The reaction O-H* + Ru(PhEt)(Et-chd) → O-Ru(Et-chd)(PhEt·H)* (Ru(PhEt)(Et-chd) = (1-ethyl-1,4-cyclohexadiene)(ethylbenzene)ruthenium) on methylated amorphous SiO2 with 2.8 Si-CH3/nm² and 1.4 OH/nm² (model of SiOCH) (1.45 nm² cell, gas at 10 Pa) was studied in transition-state theory on optB88-vdW//r2SCAN+rVV10 (remark: r2SCAN+rVV10 missed its lab check on sticking probabilities; a lower path may exist; one patch of a glass that a learned potential made; the slab may have a lower form; with estimated vibrations), where its log10 k_fwd (k_fwd in s⁻¹, adsorbed reactant) at 250 °C equals 0.4.
Within RPBE, substitutional Sn on the Al sublattice at the (211) twin boundary in θ-CuAl2 (one solute atom per 0.74 nm²) (remark: not checked against measurements) is found to have a Rice-Wang change in work of separation per solute atom, solute left in its as-cleaved position (negative if embrittling) of -0.45 eV.
Within HSE06 (partly with r2SCAN force constants) + T-matrix and Boltzmann transport, a vacant Si lattice site in beta-Si3N4 in P6_3/m, #176 (charge -4, no free-carrier scattering, 1e20 defects/cm³, averaged over directions) (remark: the same calculation in r2SCAN missed its lab check on dopants that give free carriers; the defect's scattering is probably a little low; this method makes the pure crystal's conductivity far too high; a defect's relative effect may be much too large; a lower structure may have been missed; this charge state may not be the stable one) is found to have a suppression of the phonon thermal conductivity at 300 K of 60 %.
Within rev-vdW-DF2, an ordered monolayer of the thiol C4H10S (R-SH → RS* + ½ H2, R = butyl) on clean TiN(100) surface (3.2 molecules per nm², 2 per cell) (remark: this kind of calculation missed its lab check; such tilts were far too large) is found to have an average tilt of the tails away from the perpendicular to the surface of 58.5 degrees.
Within r2SCAN with HSE06 band edges, a tungsten-for-aluminum substitution in CuAu-ordered AlGaAs2 (an ordered alloy, in the growth that favours it most, with chemical potentials relative to the elements of 0 eV for W and -1.09 eV for Al) (remark: not checked against measurements) is found to have a formation energy E_f of the defect with charge +3 for a Fermi level at the top of the valence band of 2.34 eV, a formation energy E_f of the defect with charge +2 for a Fermi level at the top of the valence band of 1.91 eV, a formation energy E_f of the defect with charge +1 for a Fermi level at the top of the valence band of 1.76 eV, a formation energy E_f of the defect with charge 0 for a Fermi level at the top of the valence band of 2.86 eV, a formation energy E_f of the defect with charge -1 for a Fermi level at the top of the valence band of 4.49 eV and a formation energy E_f of the defect with charge -2 for a Fermi level at the top of the valence band of 6.89 eV.
Within PBEsol + harmonic transition-state theory on rescaled r2SCAN geometries and vibrations, phosphorus diffusing interstitially in NiSi in Pnma, #62 (at rest P takes a site of Ni and pushes that atom out, in the fastest direction, along [010], under 1 bar of P2, as if the solution stayed dilute and no compound formed) (remark: not checked against measurements; one saddle of the network is mostly a move of host atoms, with an assumed prefactor; reaching this path from the most stable site may cost more) is found to have a log₁₀ of the permeability Φ (atoms m⁻¹ s⁻¹) at 100 °C of -22.1, a log₁₀ of the permeability Φ (atoms m⁻¹ s⁻¹) at 400 °C of -4.7 and a log₁₀ of the permeability Φ (atoms m⁻¹ s⁻¹) at 800 °C of 3.5.
One CH4 molecule in BPSG dielectric containing three boron and two phosphorus atoms per 14 silicon atoms (represented by Si28B6P4O75) (at one cell's bottleneck, in a ring of 5 Si, 1 B, 1 P and 7 O atoms, centred 1.93 Å from the nearest atom of the undisturbed glass, closest contact H to O 2.10 Å) was studied in r2SCAN+rVV10 (remark: the glass is a bond-switching model), where its jump length across the barrier equals 5.0 Å, its maximum net displacement of a glass atom in the jump over the barrier equals 0.5 Å, its single-hop migration barrier from the shallower site (coarser settings) equals 0.64 eV and its diffusion barrier of that individual hop from its more stable site, with coarser settings equals 1.48 eV.
An O atom (bonded to 3 In and 1 Zn at 2.00 to 2.22 Å) in a-InGaZnO (In:Ga:Zn = 2:2:1) (defect-free, quenched sample 7) was studied in HSE06 on r2SCAN geometries (remark: such values missed their lab check; a learned potential made the glass), where its ¹⁷O QCC (C_Q) equals -1.95 MHz.
An In atom (bonded to 5 O; 3.02 Å from the defect) at interstitial H (charge +1; as a hydroxyl; nearest metals Ga at 2.5 Å, Zn at 2.6 Å, In at 2.7 Å, Zn at 2.8 Å and In at 3.0 Å) in a-InGaZnO (In:Ga:Zn = 2:1:1) was studied in HSE06 on r2SCAN geometries (remark: such values missed their lab check, which had only other elements; a learned potential made the glass; includes a lasting rearrangement of the glass), where its C_Q(¹¹⁵In) equals 209 MHz.
Within DD-PBE0 on HSE06 geometries, a copper-for-silicon substitution in 4H-SiC in P6_3mc, #186 (4H polytype, charge -2, spin 1/2, on the hexagonal site of Si, about Cs symmetry, nucleus: C with 3 Si at 1.82 to 1.85 Å and 1 Cu at 2.01 Å, 2.01 Å from the atom with the most spin, mean of 2 alike) is found to have a ¹³C isotropic hyperfine parameter a_iso of 38.9 MHz, a dipolar ¹³C hyperfine coupling constant T (A∥ = a_iso + 2T) of 18.8 MHz and a Voronoi spin population of the atom of 0.190 electrons.
Within ωB97M-V//ωB97X-D3(BJ), the gas-phase dissociation AlH(nBu)⁺ → Al(nBu)⁺ + H (remark: not checked against measurements) is found to have a 0 K dissociation energy of 3.27 eV.
An N atom (bonded to 2 H and N; one of 2 alike) of gaseous hydrazine (N2H4) (isolated molecule) was studied in RPBE ΔSCF on r2SCAN+rVV10 geometries, where its N 1s BE (vs. E_vac, one-point calibration to experiment) equals 405.93 eV and its ΔBE(N 1s) vs. gas-phase NH3 (reference N bonded to 3 H) equals 0.41 eV.
Within r2SCAN+rVV10//rev-vdW-DF2, SiCH3* + H* → CH4* + Si* on CoSi2 (111), Si-terminated surface (remark: not checked against measurements) is found to have a reaction energy relative to isolated adsorbed species, without coadsorbate interactions of 0.90 eV.
gaseous TaOBr (name: bromooxotantalum) was studied in ωB97M-V//ωB97X-D3(BJ) (remark: the singlet is spin-contaminated, so the true gap may differ much; a ground state's spin is unsure), where its ΔE_elec(singlet − triplet) equals -0.04 eV.
Within optB88-vdW//rev-vdW-DF2, the reaction Rh(cod)(Cp)* + O* → Rh(cyclo[CCHCHCHCH])(cod)* + OH* on Rh(111) precovered with 7.6 O per nm² (1.57 nm² cell, cod: 1,5-cyclooctadiene) (remark: the same calculation in rev-vdW-DF2 missed its lab check on clean surfaces' barriers; the layer rearranges into a higher form than its reference, and a lower one may exist; the search may have missed a lower arrangement of the layer; the clean surface's cell may differ in width) is found to have a change in transition-state energy from the clean surface, with both energies relative to the gas of 0.28 eV.
A C atom (bonded to 3 H and O) of intact adsorbed Hf(MeCp)2Me(OMe) on OH-terminated m-HfO2(-111) (terminal OH: 2.3 nm⁻², bridging OH: 2.3 nm⁻²) (coverage 0.76 per nm²) was studied in r2SCAN+rVV10, where its minimum bond distance r_min(C–H) equals 1.09 Å, its d_max(C–H) equals 1.10 Å, its C-O bond distance equals 1.42 Å and its height relative to the topmost heavy atom of the surface before adsorption equals 1.0 Å.
gaseous Cu(NH2)2 (name: diamidocopper) was studied in PBE0-D3(BJ)//ωB97X-D3(BJ) (remark: not checked against measurements), where its adiabatic ionisation potential (AIP) for forming the rearranged cation equals 7.83 eV.
A Ga atom (with a share of the trapped electrons; neighbours O at 1.98, 1.99 and 2.20 Å; nearest metal Ga at 2.96 Å; 1.98 Å from the defect) at interstitial H (charge -1; as a hydroxyl; nearest metals Ga at 2.0 Å, Ga at 2.5 Å, Ga at 2.5 Å, Ga at 3.1 Å and Ga at 3.7 Å) in amorphous Ga2O3 was studied in LAK ΔSCF on r2SCAN geometries (remark: not checked against measurements; a learned potential made the glass; metals trap two of the electrons, and in HSE06 such forms are almost never as stable as charge +1; without the cell's charged background, about 0.2 eV higher per unit of positive charge), where its Ga 2p core-level binding energy shift relative to the Ga average in the defect-free film equals -1.17 eV.
tin atom replacing sulfur in a free-standing 2H-MoS2 monolayer was studied in rev-vdW-DF2 (remark: not checked against measurements), where its formation energy when neutral (from α-Sn and α-S) equals 2.80 eV.
Within PBE0-D3(BJ), the gas-phase reaction SeMe(OH) → SeMe + OH is found to have a reactant Se-O distance to the leaving group of 1.804 Å, a total WMBO to the leaving ligand of 0.88, a compliance-based force constant of the bond that breaks of 352 N/m, a total Bader charge of the departing ligand in the reactant complex of -0.49 e and a vertical bond dissociation energy, electronic energy only of 285 kJ mol⁻¹.
Within DFT-r2SCAN, a Zn atom (bonded to 4 O; 3.02 Å from the defect) at an O vacancy holding two H (charge 0; as two H on metals; the missing O was bonded to 1 Ga and 3 Zn; nearest metals Zn at 1.6 Å, Ga at 1.9 Å, Zn at 1.9 Å, Zn at 3.0 Å and Zn at 3.2 Å) in a-Ga-Zn-O (cation ratio Ga:Zn = 1:2) (remark: not checked against measurements; a learned potential made the glass; with the core hole its sign may differ) is found to have an initial-state Zn 1s core-level binding energy shift relative to the Zn average in the defect-free film of 0.34 eV and a defect-induced initial-state shift in the Zn 1s binding energy of the same atom of 0.07 eV.
Within harmonic transition-state theory on optB88-vdW//rev-vdW-DF2, the reaction cyclo[CH(SiCl)CHCHCHCH]* → (Cp)* + SiCl* on Si-terminated NiSi2(111) (remark: the same calculation in rev-vdW-DF2 missed its lab check on barriers) is found to have a log₁₀ of the forward rate constant k_f (s⁻¹) at 200 °C of 7.0, a log₁₀ of the forward rate constant k_f (s⁻¹) at 300 °C of 8.3, a log₁₀ of the forward rate constant k_f (s⁻¹) at 400 °C of 9.2 and a log10 of the backward rate constant in site⁻¹ s⁻¹ at 300 °C and unit coverages of 8.7.
Within HSE06 (partly with r2SCAN force constants) + T-matrix and Boltzmann transport, a platinum-for-tin substitution in tetragonal rutile SnO2 (neutral, 1e20 defects/cm³, averaged over directions) (remark: the same calculation in r2SCAN missed its lab check) is found to have a LTC at 300 K with the defect modelled solely by its mass difference ΔM of 41.3 W/m-K and a κ_L (300 K, defect IFC perturbation only) of 43.5 W/m-K.
a (100)-cut slab of alpha-PbO2-type TiO2 (Pbcn) with 6 cationic layers and vacuum on both sides (indexed on a 4.5 × 5.5 × 4.9 Å cell, bare) was studied in r2SCAN+rVV10 (remark: the same calculation in HSE06 missed its lab check; the k-mesh can miss a band edge), where its ionisation energy from the bulk band edge (mean of both faces) equals 8.17 eV.
Within r2SCAN+rVV10//rev-vdW-DF2, N<sub>2</sub>H<sub>4</sub>* → 2 NH<sub>2</sub>* on F-precovered Mo(110) (7.1 F/nm²) (1.12 nm² cell) (remark: the same calculation in rev-vdW-DF2 missed its lab check on clean surfaces' barriers; the layer rearranges into a higher form than its reference, and a lower one may exist; any barrier to entering the layer is left out) is found to have a transition-state level on the energy profile, with the gas-phase reactant as zero of -1.48 eV.
Mo(N(CH3)2)4(NH3) adsorbed on Mo/N-terminated β-Mo2N(001) was studied in r2SCAN+rVV10//rev-vdW-DF2 (remark: the same calculation in rev-vdW-DF2 missed its lab check; may include the slab's own magnetism; some starts fell apart, so it may be short-lived), where its reaction energy to form it from solid molybdenum and gaseous CH4, NH3 and H2 equals 4.93 eV.
Within r2SCAN+rVV10, isolated Ir atom on a suspended pristine 1H-MoS2 monolayer (remark: this method missed its lab check) is found to have an E_ads at the most favorable site, referenced to the isolated atom, positive for binding of 3.20 eV, an energy of the transition state for crossing the sheet, with the free atom as zero of 0.00 eV, an energy at the most stable site relative to bulk Ir of 4.38 eV and an E_f of the penetration transition state (μ_Ir = bulk Ir) of 7.58 eV.
Within r2SCAN+rVV10, a wurtzite-phase AlN(0001) layer between two copper (110) contacts held at the same potential (8 cation planes thick, fcc Cu strained to fit the film, abrupt single-domain model, at the interface that the polarization points toward) (remark: not checked against measurements) is found to have a d(outermost film cations–first electrode plane) of 2.14 Å, a corrugation of the electrode plane nearest the film of 0.34 Å, a Bader charge per unit area of the electrode half nearer the interface of -4.97 e/nm², an average net charge on the film's outermost nitrogen atoms from Bader analysis of -2.40 e and a max. height of film N above the film's terminating cation layer of -0.59 Å.
An O atom (bonded to 2 Ga and 1 Zn; 2.67 Å from the defect) at interstitial H (charge +1; as a hydroxyl; nearest metals Zn at 2.4 Å, In at 2.5 Å, In at 2.8 Å, Ga at 2.9 Å and Zn at 2.9 Å) in a-InGaZnO (In:Ga:Zn = 1:3:2) was studied in DFT-r2SCAN (remark: such values missed their lab check; a learned potential made the glass), where its ¹⁷O QCC (C_Q) equals 6.02 MHz and its quadrupole asymmetry parameter η equals 0.46.
A complex of a lithium-for-gallium substitution and a silicon-for-gallium substitution in GaN (charge -1, Cs symmetry, local vibrational mode: the 2nd highest of 5 found about its light atoms, mainly a stretch of N-Si) was studied in DFT-r2SCAN (remark: further local modes may be missing; may lie within the host's longitudinal optical band), where its harmonic vibrational frequency equals 763 1/cm, its harmonic wavenumber for ²⁸Si → ³⁰Si isotopic substitution at the Si atom of the defect equals 760 1/cm and its mode wavenumber in the harmonic approximation (one N 1.79 Å from the defect's Si labelled as ¹⁵N rather than ¹⁴N) equals 753 1/cm.
a pair of neutral Ti and Se atoms in vacuum (lowest electronic state found, relative to the separate atoms) was studied in scalar-relativistic PBE0 (remark: not checked against measurements), where its V(r = 1.2 Å) equals 46.11 eV, its V(r = 1.3 Å) equals 29.61 eV, its V(r = 1.4 Å) equals 18.31 eV, its V(r = 1.5 Å) equals 10.25 eV, its V(r = 1.6 Å) equals 4.768 eV and its V(r = 1.8 Å) equals -1.335 eV.
the polar dissociation of an isolated SiS2 molecule to SiS⁺ and S⁻ by electron impact was studied in PBE0-D3(BJ)//ωB97X-D3(BJ) (remark: not checked against measurements), where its 0 K thermochemical threshold energy equals 11.77 eV.